DFT results

O₃ on (2×2)-reconstructed GaAs(100) with one H per surface As dimer, associative (non-dissociative) adsorption at 0.78 nm⁻² | r2SCAN+rVV10 (remark: at best metastable, as a reacted form is lower in r2SCAN+rVV10; a bond of the surface opens) | surface distortion energy: 2.90 eV | adsorbate deformation energy: 1.35 eV | interaction energy between the deformed adsorbate and the deformed surface: -6.68 eV | E_c^nl contribution to E_ads: -0.15 eV | ZPE change on adsorption: 0.03 eV | highest harmonic vibrational frequency of the adsorbate: 893 1/cm